Q: What does HSE06 ΔSCF on r2SCAN geometries give for the hydrogen–vacancy complex (H(i)–v(Hf)) in hafnium orthosilicate in No. 141 (charge -1, atom: O with 1 O at 1.49 Å, 1 Si at 1.71 Å and 1 Hf at 2.36 Å, 2.3 Å from the defect) (remark: such values missed their lab check)?
A: The change in oxygen 1s binding energy from its perfect-crystal value is 2.26 eV.

Q: What does LAK ΔSCF on r2SCAN geometries give for an O atom (neighbours Ga at 2.04 Å (which has 5 O), In at 2.07 Å (5 O), In at 2.24 Å (4 O), In at 2.27 Å (5 O); 2.57 Å from the defect) at an O vacancy holding one H (charge -1; as H on metal; the missing O was bonded to 4 In; nearest metals In at 2.1 Å, In at 2.2 Å, In at 2.3 Å, In at 2.4 Å and Ga at 2.7 Å) in amorphous InGaO_x (In/Ga = 2/1) (remark: not checked against measurements; a learned potential made the glass; it may ionize in a larger cell; metals trap two of the electrons, and in HSE06 such forms are almost never as stable as charge +1; without the cell's charged background, about 0.2 eV higher per unit of positive charge)?
A: The EB(O 1s) − ⟨EB(O 1s, defect-free film)⟩ is -0.08 eV.